Computed values

At the r2SCAN level, SrCa2Ag4 (Immm) shows an average Sr Bader charge of 1.40 e, an average Ca Bader charge of 1.35 e and an average Ag Bader charge of -1.03 e. According to r2SCAN, BaCuMgSe3 (Cmcm) has a volume per atom of 24.3 Å3/atom. According to HSE06, LiAlF4 (P21/c) has a computed band-gap energy of 10.20 eV. At the r2SCAN level, Tl2Re3S6 (C2/c) shows a C46 of -1.1 GPa. According to r2SCAN, Mn6Ga2C (P4/mmm) has an unscreened Drude plasma energy of 3.46 eV, a minimum unscreened plasma energy over polarizations of 3.30 eV, a lowest plasmon energy of 16.07 eV, an αs (opaque sample) of 48 %, a fraction of daylight transmitted by a 10-nm-thick film of 26 % and a spectral width of the hyperbolic regime of 0.00 eV. According to r²SCAN+rVV10, Ra2CuO2Br (R-3m) has a volume per atom of 27.8 Å3/atom. According to r2SCAN, Pd2Cu8Zn (P-1) has a N_4d(EF) of Pd in states/(eV·Pd atom) of 0.26, a N_3d(EF) of Cu in states/(eV·Cu atom) of 0.10 and a N_3d(EF) of Zn in states/(eV·Zn atom) of 0.008. According to r2SCAN, KRu2O6 (P-31m) has an ωp of 1.26 eV, a root-mean-square Fermi velocity of 2.14 ×10⁵ m/s, an interconnect figure of merit ρλ of 74.5 ×10⁻¹⁶ Ω m², a smallest principal plasma frequency of 0.11 eV, a largest principal value of ωp of 1.54 eV and a resistivity × MFP along the best axis of 49.8 ×10⁻¹⁶ Ω m².